| Formula | System | Functional | Remark | Activation energy for reaction out of the adsorbed state from the Arrhenius equation at 250 °C [eV] | Base-10 logarithm of the unimolecular rate constant from the adsorbed state in s⁻¹ at 250 °C | Base-10 logarithm of the reverse rate coefficient in s⁻¹ at 250 °C | −k<sub>B</sub> d ln k<sub>des</sub>/d(1/T) of the gaseous product at 250 °C [eV] | Base-10 logarithm of the product desorption rate constant in s⁻¹ at 250 °C | log10 of the reaction probability at 250 °C |
|---|---|---|---|---|---|---|---|---|---|
| amorphous SiO<sub>2</sub> film surface with an areal OH density of 4.1/nm² | reaction O-H* + Ru(EtCp)2 → O-Ru(EtCp)* + EtCpH (Ru(EtCp)2 = bis(ethylcyclopentadienyl)ruthenium) at a full inhibitor layer of 1,2,4-triazole (bound by triazole + OH* → C2H2N3* + H2O; 3.4 per nm²), less one molecule per cell,, 1.45 nm² periodic slab, gas held at 10 Pa | transition-state theory on rev-vdW-DF2//r2SCAN+rVV10 | not checked against measurements; one patch of a glass that a learned potential made; the slab has a lower form; with estimated vibrations | 2.20 | -10.1 | 4.8 | 1.09 | 7.2 | -21.2 |